Computed values

N vacancy near the interface of SiO₂ on Si₃N₄, 0.3 Å into the amorphous Si3N4 from interface 2, at a site bonded to 3 Si | r2SCAN meta-GGA (remark: one site in one model; shallow levels aren't counted) | stable charge state at the VBM of amorphous Si₃N₄: 1 e | stable charge state at the CBM of amorphous Si₃N₄: -1 e